Relaxed structures from a DFT study of the reaction O-In(acac)2* + H2O → O-In(OH)(acac)* + Hacac (co-reactant's ligand exchange; following O-H* + In(acac)3 → O-In(acac)2* + Hacac; the grafted In is bonded to one O and one OH of the surface) on hydroxylated wurtzite ZnO(0001), with 5.6 bridging OH per nm²

They can include metastable forms and reference structures, such as a clean host or a free molecule. Learned potentials proposed many of the starting structures, and made any amorphous part.

A slab (C10H27InO59Zn48), relaxed in r2SCAN+rVV10 with the first 54 atoms held:
145
Lattice="11.174 0 0 -5.587 9.677 0 0 0 30" pbc="T T F"
H 0.863 1.576 6
H 6.45 1.576 6
H 0.863 4.802 6
H 6.45 4.801 6
H 0.863 8.027 6
H 6.45 8.027 6
O 0.86 1.577 6.964
O 6.447 1.577 6.964
O 3.672 3.197 6.997
O 9.259 3.197 6.997
O 0.86 4.803 6.964
O 6.447 4.803 6.964
O -1.915 6.423 6.997
O 3.672 6.423 6.997
O 0.86 8.028 6.964
O 6.447 8.029 6.964
O -1.915 9.648 6.997
O 3.672 9.649 6.997
Zn 4.475 1.585 7.592
Zn 10.062 1.585 7.592
Zn 1.898 3.19 7.625
Zn 7.486 3.19 7.625
Zn -1.112 4.81 7.592
Zn 4.475 4.81 7.592
Zn -3.689 6.416 7.625
Zn 1.899 6.416 7.625
Zn -1.112 8.036 7.592
Zn 4.475 8.036 7.592
Zn -3.689 9.642 7.625
Zn 1.898 9.642 7.625
O 4.606 1.587 9.586
O 10.193 1.587 9.586
O 1.751 3.179 9.559
O 7.339 3.179 9.559
O -0.981 4.812 9.586
O 4.606 4.812 9.586
O 1.752 6.405 9.559
O 7.339 6.405 9.559
O -0.981 8.038 9.586
O 4.606 8.038 9.586
O -3.836 9.63 9.559
O 1.751 9.63 9.559
Zn 3.638 3.2 10.166
Zn 9.225 3.2 10.166
Zn -1.949 6.425 10.166
Zn 3.638 6.425 10.166
Zn -1.949 9.651 10.166
Zn 3.638 9.651 10.166
Zn 0.864 1.565 10.272
Zn 6.451 1.565 10.272
Zn 0.864 4.791 10.272
Zn 6.451 4.79 10.272
Zn 0.864 8.016 10.272
Zn 6.451 8.016 10.272
O 3.584 3.178 12.12
O 9.151 3.228 12.126
O -2.026 6.42 12.107
O -1.976 9.626 12.116
O 3.633 9.641 12.139
O 0.89 1.563 12.227
O 6.484 1.593 12.217
O 0.889 4.804 12.249
O 6.437 4.759 12.216
O 3.59 6.454 12.16
O 0.907 8.029 12.236
O 6.444 8.02 12.244
Zn 4.573 1.572 12.676
Zn 10.135 1.621 12.654
Zn -1.043 4.829 12.685
Zn 4.534 4.806 12.697
Zn -1.02 8.004 12.671
Zn 4.554 8.04 12.819
Zn 1.794 3.173 12.922
Zn 7.337 6.368 12.893
Zn -3.774 9.621 12.9
Zn 1.811 9.671 12.901
Zn 7.359 3.189 13.012
Zn 1.789 6.416 12.982
O 4.537 1.52 14.588
O 10.145 1.749 14.571
O 4.413 4.77 14.605
O -1.058 4.927 14.612
O -1.015 7.924 14.585
O 4.573 8.094 14.806
O 7.476 0.053 14.88
O 7.269 6.302 14.867
O -3.73 9.613 14.911
O 1.778 3.124 14.957
O 7.367 3.199 15.009
O 1.748 6.416 15.043
Zn 3.709 3.112 15.324
Zn -2.011 6.446 15.34
Zn -1.785 9.563 15.34
Zn 9.349 0.125 15.35
Zn 0.73 1.499 15.397
Zn -1.893 3.318 15.371
Zn 0.699 4.725 15.429
Zn 3.715 6.406 15.447
Zn 6.445 7.96 15.427
Zn 0.788 8.147 15.413
Zn 6.243 1.509 15.646
Zn 6.147 4.725 15.629
O -0.2 9.445 16.628
O 5.218 3.003 16.702
O -0.448 3.604 16.831
O 10.656 0.618 16.878
O 5.034 5.936 16.876
O -1.911 6.93 17.257
H -0.772 1.41 17.37
H 5.433 6.644 17.396
H 5.835 9.126 17.441
O -4.73 8.306 17.479
H 5.043 3.043 17.648
H -0.701 4.145 17.589
H 1.994 4.457 17.597
H -2.622 6.582 17.803
H -3.892 8.656 17.849
H 3.141 5.706 18.099
O 1.01 7.079 18.211
In -0.713 8.407 18.315
H 1.326 2.08 18.355
C 2.291 5.109 18.43
O -2.545 9.572 18.645
C 1.124 5.967 18.821
H 2.598 4.45 19.241
C 2.948 1.013 19.259
C 1.572 1.61 19.314
H 0.837 0.822 19.484
O 5.83 0.194 19.602
C 4.006 1.712 19.849
H 7.063 2.54 19.84
C 0.252 5.475 19.807
C 5.349 1.301 19.971
H 1.489 2.366 20.092
O -1.273 7.289 20.078
H 0.492 4.501 20.21
H 3.755 2.662 20.301
C -0.846 6.132 20.382
C 6.332 2.252 20.6
H 5.861 3.148 21
H -2.66 5.378 21.197
H 6.88 1.735 21.389
C -1.607 5.442 21.481
H -1.227 4.447 21.7
H -1.561 6.056 22.382

A slab (C10H27InO59Zn48), relaxed in r2SCAN+rVV10 with the first 54 atoms held:
145
Lattice="11.174 0 0 -5.587 9.677 0 0 0 30" pbc="T T F"
H 0.863 1.576 6
H 6.45 1.576 6
H 0.863 4.802 6
H 6.45 4.801 6
H 0.863 8.027 6
H 6.45 8.027 6
O 0.86 1.577 6.964
O 6.447 1.577 6.964
O 3.672 3.197 6.997
O 9.259 3.197 6.997
O 0.86 4.803 6.964
O 6.447 4.803 6.964
O -1.915 6.423 6.997
O 3.672 6.423 6.997
O 0.86 8.028 6.964
O 6.447 8.029 6.964
O -1.915 9.648 6.997
O 3.672 9.649 6.997
Zn 4.475 1.585 7.592
Zn 10.062 1.585 7.592
Zn 1.898 3.19 7.625
Zn 7.486 3.19 7.625
Zn -1.112 4.81 7.592
Zn 4.475 4.81 7.592
Zn -3.689 6.416 7.625
Zn 1.899 6.416 7.625
Zn -1.112 8.036 7.592
Zn 4.475 8.036 7.592
Zn -3.689 9.642 7.625
Zn 1.898 9.642 7.625
O 4.606 1.587 9.586
O 10.193 1.587 9.586
O 1.751 3.179 9.559
O 7.339 3.179 9.559
O -0.981 4.812 9.586
O 4.606 4.812 9.586
O 1.752 6.405 9.559
O 7.339 6.405 9.559
O -0.981 8.038 9.586
O 4.606 8.038 9.586
O -3.836 9.63 9.559
O 1.751 9.63 9.559
Zn 3.638 3.2 10.166
Zn 9.225 3.2 10.166
Zn -1.949 6.425 10.166
Zn 3.638 6.425 10.166
Zn -1.949 9.651 10.166
Zn 3.638 9.651 10.166
Zn 0.864 1.565 10.272
Zn 6.451 1.565 10.272
Zn 0.864 4.791 10.272
Zn 6.451 4.79 10.272
Zn 0.864 8.016 10.272
Zn 6.451 8.016 10.272
O 3.585 3.178 12.12
O 9.152 3.227 12.127
O -2.026 6.419 12.108
O -1.975 9.626 12.116
O 3.635 9.641 12.139
O 0.892 1.563 12.226
O 6.485 1.592 12.217
O 0.889 4.804 12.249
O 6.438 4.759 12.216
O 3.59 6.453 12.161
O 0.908 8.029 12.236
O 6.445 8.02 12.244
Zn 4.575 1.572 12.676
Zn 10.136 1.62 12.654
Zn -1.042 4.829 12.686
Zn 4.535 4.806 12.697
Zn -1.02 8.004 12.672
Zn 4.555 8.039 12.819
Zn 1.795 3.173 12.921
Zn 7.337 6.368 12.894
Zn -3.773 9.621 12.901
Zn 1.813 9.671 12.9
Zn 7.36 3.189 13.01
Zn 1.789 6.417 12.982
O 4.539 1.519 14.588
O 10.147 1.748 14.571
O 4.414 4.769 14.605
O -1.057 4.926 14.613
O -1.014 7.922 14.585
O 4.574 8.093 14.807
O 7.478 0.052 14.879
O 7.269 6.301 14.868
O -3.729 9.612 14.912
O 1.78 3.123 14.956
O 7.369 3.198 15.009
O 1.749 6.416 15.043
Zn 3.71 3.111 15.323
Zn -2.011 6.444 15.34
Zn -1.783 9.562 15.339
Zn 9.351 0.124 15.351
Zn 0.731 1.499 15.399
Zn -1.891 3.316 15.37
Zn 0.701 4.723 15.426
Zn 3.717 6.405 15.447
Zn 6.446 7.959 15.428
Zn 0.79 8.145 15.413
Zn 6.246 1.508 15.643
Zn 6.148 4.723 15.629
O -0.196 9.444 16.627
O 5.22 3.003 16.702
O -0.445 3.6 16.83
O 10.659 0.619 16.879
O 5.033 5.933 16.877
O -1.907 6.932 17.256
H -0.769 1.413 17.367
H 5.433 6.642 17.396
H 5.84 9.125 17.443
O -4.729 8.304 17.479
H 5.043 3.045 17.646
H -0.695 4.141 17.59
H 1.996 4.446 17.603
H -2.6 6.562 17.812
H -3.89 8.648 17.848
H 3.141 5.701 18.098
O 1.014 7.077 18.214
In -0.709 8.407 18.315
H 1.322 2.067 18.367
C 2.293 5.104 18.432
O -2.54 9.569 18.65
C 1.124 5.963 18.819
H 2.6 4.451 19.248
C 2.953 1.009 19.265
C 1.576 1.603 19.327
H 0.845 0.814 19.505
O 5.838 0.194 19.599
H 7.058 2.554 19.82
C 0.245 5.466 19.797
C 4.012 1.709 19.852
C 5.356 1.301 19.968
H 1.496 2.362 20.102
O -1.268 7.287 20.078
H 0.479 4.488 20.194
H 3.762 2.659 20.304
C -0.85 6.125 20.374
C 6.341 2.256 20.59
H 5.869 3.147 21
H -2.676 5.413 21.206
H 6.904 1.739 21.367
C -1.616 5.433 21.468
H -1.265 4.42 21.655
H -1.529 6.02 22.385

A slab (C10H27InO59Zn48), relaxed in r2SCAN+rVV10 with the first 54 atoms held:
145
Lattice="11.174 0 0 -5.587 9.677 0 0 0 30" pbc="T T F"
H 0.863 1.576 6
H 6.45 1.576 6
H 0.863 4.802 6
H 6.45 4.802 6
H 0.863 8.027 6
H 6.45 8.027 6
O 0.86 1.577 6.964
O 6.447 1.577 6.964
O 3.672 3.197 6.997
O 9.259 3.197 6.997
O 0.86 4.803 6.964
O 6.447 4.803 6.964
O -1.915 6.423 6.997
O 3.672 6.423 6.997
O 0.86 8.028 6.964
O 6.447 8.029 6.964
O -1.915 9.648 6.997
O 3.672 9.648 6.997
Zn 4.475 1.585 7.592
Zn 10.062 1.585 7.592
Zn 1.898 3.19 7.626
Zn 7.486 3.19 7.626
Zn -1.112 4.81 7.592
Zn 4.475 4.81 7.592
Zn -3.688 6.416 7.626
Zn 1.898 6.416 7.626
Zn -1.112 8.036 7.592
Zn 4.475 8.036 7.592
Zn -3.688 9.642 7.626
Zn 1.898 9.642 7.626
O 4.606 1.587 9.586
O 10.193 1.587 9.586
O 1.752 3.179 9.559
O 7.339 3.179 9.559
O -0.981 4.812 9.586
O 4.606 4.812 9.586
O 1.752 6.405 9.559
O 7.339 6.405 9.559
O -0.981 8.038 9.586
O 4.606 8.038 9.586
O -3.836 9.63 9.559
O 1.752 9.63 9.559
Zn 3.638 3.2 10.166
Zn 9.225 3.2 10.166
Zn -1.949 6.425 10.166
Zn 3.638 6.425 10.166
Zn -1.949 9.651 10.166
Zn 3.638 9.651 10.166
Zn 0.864 1.565 10.272
Zn 6.451 1.565 10.272
Zn 0.864 4.791 10.272
Zn 6.451 4.79 10.272
Zn 0.864 8.016 10.272
Zn 6.451 8.016 10.272
O 9.218 0.001 12.144
O 3.579 3.203 12.126
O -2.031 6.406 12.111
O -1.945 9.631 12.106
O 0.882 1.56 12.233
O 6.473 1.629 12.204
O 9.193 3.186 12.16
O 6.452 4.762 12.227
O 3.585 6.447 12.162
O 0.903 8.007 12.219
O 6.434 8.013 12.21
O 0.881 4.796 12.258
Zn 4.568 1.592 12.674
Zn -1.05 4.823 12.715
Zn 4.549 4.814 12.704
Zn -1.023 7.993 12.663
Zn 10.165 1.603 12.793
Zn 4.552 8.056 12.77
Zn 1.775 9.675 12.819
Zn 1.788 3.161 12.935
Zn 7.327 6.396 12.91
Zn -3.766 9.6 12.854
Zn 7.391 3.193 13.015
Zn 1.781 6.408 12.98
O 4.53 1.585 14.586
O 4.464 4.825 14.638
O -1.073 4.904 14.648
O -0.99 7.899 14.575
O 4.521 8.135 14.73
O 7.339 0.066 14.772
O 10.228 1.622 14.773
O -3.651 9.523 14.795
O 7.246 6.38 14.869
O 1.79 3.098 14.969
O 7.433 3.197 15.022
O 1.75 6.415 15.058
Zn 9.176 0.069 15.28
Zn 3.715 3.168 15.327
Zn -2.036 6.456 15.322
Zn -1.767 9.572 15.271
Zn 0.712 4.715 15.444
Zn 3.726 6.467 15.361
Zn 0.763 8.158 15.409
Zn 0.873 1.376 15.486
Zn -1.818 3.261 15.459
Zn 6.235 1.566 15.615
Zn 6.231 4.78 15.577
Zn 6.335 8.03 15.607
O -0.23 9.527 16.601
O 5.254 3.158 16.705
O 5.301 6.413 16.74
O -0.337 3.631 16.855
O -5.103 9.641 16.986
O -2.046 7.103 17.214
O 9.19 0.232 17.339
H 10.202 0.078 17.439
H 5.065 3.05 17.644
H -0.605 4.113 17.646
H -4.38 9.616 17.632
H 5.196 6.42 17.696
H 2.005 4.501 17.793
H 2.986 5.987 17.788
H -2.76 6.754 17.757
H 3.114 9.232 17.821
O 0.961 7.321 18.21
In -0.865 8.567 18.285
H 1.247 2.273 18.42
C 2.303 5.379 18.378
O 2.955 0.133 18.695
C 1.086 6.182 18.757
C 2.964 1.278 19.259
H 2.819 5.004 19.264
C 1.623 1.941 19.395
O 5.79 0.29 19.561
H 7.213 2.527 19.555
C 4.094 1.954 19.744
C 0.196 5.609 19.681
H 0.901 1.213 19.77
C 5.409 1.458 19.85
H 0.445 4.617 20.03
O -1.368 7.379 20.021
H 1.662 2.796 20.066
H 3.922 2.943 20.145
C -0.926 6.214 20.266
C 6.487 2.378 20.359
H 6.102 3.344 20.683
H -2.728 5.315 20.954
H 7.018 1.895 21.18
C -1.7 5.444 21.302
H -1.268 4.468 21.516
H -1.749 6.034 22.219

A slab (C10H25InO58Zn48), relaxed in r2SCAN+rVV10 with the first 54 atoms held:
142
Lattice="11.174 0 0 -5.587 9.677 0 0 0 30" pbc="T T F"
H 0.863 1.576 6
H 6.45 1.576 6
H 0.863 4.802 6
H 6.45 4.802 6
H 0.863 8.027 6
H 6.45 8.027 6
O 0.86 1.577 6.964
O 6.447 1.577 6.964
O 3.672 3.197 6.997
O 9.259 3.197 6.997
O 0.86 4.803 6.964
O 6.447 4.803 6.964
O -1.915 6.423 6.997
O 3.672 6.423 6.997
O 0.86 8.028 6.964
O 6.447 8.029 6.964
O -1.915 9.648 6.997
O 3.672 9.648 6.997
Zn 4.475 1.585 7.592
Zn 10.062 1.585 7.592
Zn 1.898 3.19 7.626
Zn 7.486 3.19 7.626
Zn -1.112 4.81 7.592
Zn 4.475 4.81 7.592
Zn -3.688 6.416 7.626
Zn 1.898 6.416 7.626
Zn -1.112 8.036 7.592
Zn 4.475 8.036 7.592
Zn -3.688 9.642 7.626
Zn 1.898 9.642 7.626
O 4.606 1.587 9.586
O 10.193 1.587 9.586
O 1.752 3.179 9.559
O 7.339 3.179 9.559
O -0.981 4.812 9.586
O 4.606 4.812 9.586
O 1.752 6.405 9.559
O 7.339 6.405 9.559
O -0.981 8.038 9.586
O 4.606 8.038 9.586
O -3.836 9.63 9.559
O 1.752 9.63 9.559
Zn 3.638 3.2 10.166
Zn 9.225 3.2 10.166
Zn -1.949 6.425 10.166
Zn 3.638 6.425 10.166
Zn -1.949 9.651 10.166
Zn 3.638 9.651 10.166
Zn 0.864 1.565 10.272
Zn 6.451 1.565 10.272
Zn 0.864 4.791 10.272
Zn 6.451 4.79 10.272
Zn 0.864 8.016 10.272
Zn 6.451 8.016 10.272
O 3.579 3.192 12.137
O 9.161 3.221 12.126
O -1.992 6.427 12.095
O -1.986 9.632 12.123
O 3.616 9.676 12.129
O 0.896 1.552 12.242
O 6.473 1.585 12.222
O 6.428 4.745 12.214
O 0.899 4.79 12.248
O 3.575 6.437 12.158
O 0.916 8.036 12.233
O 6.441 8.018 12.225
Zn 4.565 1.578 12.686
Zn 10.143 1.624 12.7
Zn -1.033 4.823 12.685
Zn 4.533 4.81 12.718
Zn -1.008 8.02 12.679
Zn 4.534 8.056 12.729
Zn 7.362 6.364 12.823
Zn -3.78 9.602 12.923
Zn 1.81 9.673 12.934
Zn 1.786 3.164 12.955
Zn 7.372 3.177 12.998
Zn 1.764 6.416 12.984
O 4.505 1.558 14.604
O 10.163 1.749 14.62
O -1.041 4.93 14.596
O -0.992 7.959 14.589
O 4.453 4.832 14.66
O 4.514 8.119 14.685
O 7.334 6.294 14.765
O 7.47 0.062 14.916
O 1.779 3.108 15.012
O 7.386 3.189 14.992
O 1.736 6.422 15.048
O -3.757 9.509 14.952
Zn 3.718 3.161 15.348
Zn -1.979 6.464 15.324
Zn 3.697 6.48 15.342
Zn -1.807 9.581 15.348
Zn 9.352 0.124 15.393
Zn 0.747 1.439 15.449
Zn -1.871 3.331 15.4
Zn 6.353 7.871 15.376
Zn 0.69 4.736 15.48
Zn 0.774 8.172 15.484
Zn 6.228 1.541 15.641
Zn 6.247 4.769 15.552
O -0.26 9.514 16.648
O 5.253 3.147 16.708
O 5.429 6.496 16.658
O 10.713 0.548 16.834
O -0.58 3.91 16.879
O -1.92 6.85 17.261
H 5.456 9.558 17.444
H -0.316 3.236 17.514
H 5.077 2.985 17.644
H 2.513 5.013 17.569
H 5.526 6.51 17.614
H 1.932 2.479 17.691
H -1.678 6.02 17.695
O 0.968 7.217 18.047
H 3.39 6.452 18.071
In -0.852 8.418 18.296
C 2.702 5.681 18.418
O 3.009 0.039 18.592
C 1.873 2.095 18.719
H 0.97 1.49 18.784
C 1.413 6.325 18.839
C 3.09 1.248 18.978
H 3.17 5.097 19.209
H 1.805 2.954 19.385
C 4.197 1.867 19.581
O 5.77 0.083 19.669
H 7.307 2.284 19.799
C 5.44 1.283 19.889
H 4.064 2.901 19.874
C 0.813 5.904 20.031
O -1.186 7.208 20.061
C 6.501 2.142 20.524
H 1.344 5.152 20.599
C -0.412 6.341 20.565
H 6.129 3.116 20.837
H 6.929 1.614 21.376
H -1.854 5.245 21.677
C -0.892 5.731 21.854
H -0.193 5.009 22.267
H -1.069 6.528 22.579

A slab (C5H19InO57Zn48), relaxed in r2SCAN+rVV10 with the first 54 atoms held:
130
Lattice="11.174 0 0 -5.587 9.677 0 0 0 30" pbc="T T F"
H 0.863 1.576 6
H 6.45 1.576 6
H 0.863 4.802 6
H 6.45 4.802 6
H 0.863 8.027 6
H 6.45 8.027 6
O 0.86 1.577 6.964
O 6.447 1.577 6.964
O 3.672 3.197 6.997
O 9.259 3.197 6.997
O 0.86 4.803 6.964
O 6.447 4.803 6.964
O -1.915 6.423 6.997
O 3.672 6.423 6.997
O 0.86 8.028 6.964
O 6.447 8.029 6.964
O -1.915 9.648 6.997
O 3.672 9.648 6.997
Zn 4.475 1.585 7.592
Zn 10.062 1.585 7.592
Zn 1.898 3.19 7.626
Zn 7.486 3.19 7.626
Zn -1.112 4.81 7.592
Zn 4.475 4.81 7.592
Zn -3.688 6.416 7.626
Zn 1.898 6.416 7.626
Zn -1.112 8.036 7.592
Zn 4.475 8.036 7.592
Zn -3.688 9.642 7.626
Zn 1.898 9.642 7.626
O 4.606 1.587 9.586
O 10.193 1.587 9.586
O 1.752 3.179 9.559
O 7.339 3.179 9.559
O -0.981 4.812 9.586
O 4.606 4.812 9.586
O 1.752 6.405 9.559
O 7.339 6.405 9.559
O -0.981 8.038 9.586
O 4.606 8.038 9.586
O -3.836 9.63 9.559
O 1.752 9.63 9.559
Zn 3.638 3.2 10.166
Zn 9.225 3.2 10.166
Zn -1.949 6.425 10.166
Zn 3.638 6.425 10.166
Zn -1.949 9.651 10.166
Zn 3.638 9.651 10.166
Zn 0.864 1.565 10.272
Zn 6.451 1.565 10.272
Zn 0.864 4.791 10.272
Zn 6.451 4.79 10.272
Zn 0.864 8.016 10.272
Zn 6.451 8.016 10.272
O 3.598 3.145 12.131
O 9.162 3.216 12.135
O -1.998 6.471 12.122
O -1.925 9.633 12.133
O 3.685 9.637 12.119
O 0.853 1.593 12.209
O 6.481 1.6 12.23
O 0.884 4.821 12.237
O 6.457 4.797 12.235
O 3.556 6.398 12.157
O 0.871 7.989 12.233
O 6.439 8.015 12.216
Zn 10.127 1.622 12.733
Zn -1.045 4.844 12.683
Zn 4.536 4.778 12.696
Zn 4.542 7.983 12.747
Zn 4.58 1.569 12.789
Zn -1.017 8.022 12.828
Zn -3.774 9.646 12.775
Zn 1.828 9.622 12.759
Zn 1.781 3.193 12.894
Zn 7.379 6.416 12.907
Zn 7.375 3.207 12.979
Zn 1.765 6.413 13.035
O 4.486 4.677 14.618
O -1.106 4.944 14.582
O 4.635 1.538 14.737
O 10.099 1.693 14.682
O 4.538 7.901 14.712
O 2.017 9.594 14.681
O -3.768 9.669 14.722
O -0.982 8.035 14.785
O 1.724 3.146 14.885
O 7.307 6.469 14.891
O 7.353 3.228 15.027
O 1.733 6.411 15.111
Zn 6.379 8.124 15.335
Zn 3.839 9.639 15.278
Zn 6.543 1.443 15.41
Zn 0.746 1.525 15.381
Zn 3.627 3.098 15.369
Zn 3.698 6.279 15.446
Zn -1.911 9.624 15.415
Zn -1.864 3.337 15.453
Zn 0.651 4.737 15.49
Zn 6.278 4.869 15.469
Zn -1.948 6.461 15.503
Zn 0.834 8.236 15.548
O 5.494 9.661 16.61
O 6.12 0.1 16.808
O -0.451 3.694 16.842
O 5.052 5.692 16.886
O 3.98 2.975 17.306
O 3.295 0.041 17.375
H -0.823 4.422 17.38
O -1.764 6.109 17.354
H 10.929 0.052 17.557
H 2.411 0.366 17.576
H 4.409 3.813 17.551
H 5.394 6.256 17.586
H -1.757 6.92 17.871
In 4.946 1.23 18.015
O 6.666 2.54 18.377
H 8.223 4.597 18.756
H 9.165 3.17 19.091
C 7.105 2.923 19.504
C 8.334 3.774 19.47
O 4.738 1.13 20.102
H 8.602 4.168 20.449
C 6.531 2.588 20.748
C 5.436 1.756 20.98
H 7.002 3.01 21.624
C 4.982 1.521 22.391
H 3.934 1.816 22.478
H 5.029 0.453 22.608
H 5.576 2.067 23.119
